crystal	space group	functional	Vzz(Fe) [×10²¹ V/m²]	asymmetry parameter of the electric field gradient at Fe
LaYFe2Si2	P4mm, no. 99	r2SCAN meta-GGA	-1.45	0.48